Q: What does DFT (r2SCAN) give for the (001) surface of AgSbS2 (space group P2/c) (16.2 Å film)?
A: The electron affinity (EA) is 4.11 eV.

Q: What does DFT (r2SCAN) give for the (10-10) surface of NaLaSe2 (space group R-3m) (12.5 Å film)?
A: The electron affinity (EA) is 2.77 eV.

Task: estimate the DFT (r2SCAN) result for a (001) slab of NaCdSbS3 (space group C2/c) (16.5 Å film).
Answer: electron affinity (EA) 2.82 eV

Task: estimate the DFT (PBEsol) result for a (100) slab of Ca2CdAsBi (space group Cmc2_1) (4.5 Å film).
Answer: electron affinity (EA) 3.62 eV

Q: What does DFT (PBEsol) give for the (10-11) surface of GeSb2Se2Te2 (space group R-3m) (10.6 Å film)?
A: The electron affinity (EA) is 4.47 eV.

Task: estimate the DFT (r2SCAN) result for the (11-20) surface of Y2CS (space group P63/mmc) (7.3 Å film).
Answer: electron affinity (EA) 2.11 eV

Q: What does N12-SX give for a (110) slab of potassium barium mercury antimonide (KBaHgSb) (space group F-43m) (5.8 Å film)?
A: The electron affinity (EA) is 1.66 eV.

Task: estimate the DFT (r2SCAN) result for the (110) surface of K3BP2 (space group C2/c) (12.3 Å film).
Answer: electron affinity (EA) 1.12 eV

Q: What does DFT (r2SCAN) give for a (101) slab of Tl2MnCl2Br4 (space group I4/mmm) (5.7 Å film)?
A: The electron affinity (EA) is 5.91 eV.

Task: estimate the HISS result for a thin film exposing the (001) face of TlCO2H (about 9 Å thick).
Answer: electron affinity (EA) 2.92 eV

Task: estimate the r2SCAN+D4 result for the (100) surface of KLiMgO2 (space group C2/m) (9.3 Å film).
Answer: electron affinity (EA) 1.27 eV

Q: What does DFT (r2SCAN) give for a (010) slab of barium magnesium aluminum arsenide (Ba2MgAl2As4) (space group C2/m) (8.1 Å film)?
A: The electron affinity (EA) is 2.98 eV.

Task: estimate the hybrid DFT (HSE06) result for a (11-20) slab of CaMg2AsSb (space group P3m1) (13.5 Å film).
Answer: electron affinity (EA) 2.98 eV

Q: What does hybrid DFT (HSE06) give for a (100) slab of In2MnTeO8 (space group Cmmm) (9.9 Å film) (remark: doubtful: the k-points may have missed a band edge, or a crossing of bands)?
A: The electron affinity (EA) is 6.90 eV.

Q: What does HSE03 give for the (010) surface of Ga5PAs3Sb (space group Imm2) (6.1 Å film)?
A: The electron affinity (EA) is 4.65 eV.

Task: estimate the r2SCAN+rVV10 result for a (010) slab of sodium oxide (NaO) (space group Immm) (9.7 Å film).
Answer: electron affinity (EA) 2.05 eV

Q: What does hybrid DFT (HSE06) give for a (100) slab of avogadrite (KBF4) (13.0 Å film)?
A: The electron affinity (EA) is 0.52 eV.

Q: What does r2SCAN+D3(BJ) give for a free-standing 2D crystal of Hf3S4Se2 (space group P31m) (3 layers) (remark: doubtful)?
A: The electron affinity (EA) is 5.02 eV.

Q: What does hybrid DFT (HSE06) give for the (100) surface of CuNb2O6 (space group P-1) (3.6 Å film) (remark: not the ground state)?
A: The electron affinity (EA) is 4.26 eV.

Task: estimate the DFT (r2SCAN) result for a (001) slab of barium nickel nitride (Ba2NiN2) (space group I4/mmm) (18.9 Å film).
Answer: electron affinity (EA) 0.84 eV

Q: What does HISS give for a substitutional As impurity at the Se site (As(Se)) (next to 1 Rh and 2 Sb) in a sheet of RhSbSe4 (1 in 24)?
A: The electron affinity (EA) is 6.05 eV.

Task: estimate the hybrid DFT (HSE06) result for the (110) surface of Li2CaBr4 (space group C2/m) (16.2 Å film).
Answer: electron affinity (EA) 2.18 eV

Task: estimate the DFT (PBEsol) result for a (010) slab of cesium gold phosphide (CsAu2P) (space group Cmcm) (14.4 Å film).
Answer: electron affinity (EA) 2.38 eV

Q: What does HSE12 give for the (11-20) surface of In3Al2N2P3 (space group R3m) (5.7 Å film)?
A: The electron affinity (EA) is 4.15 eV.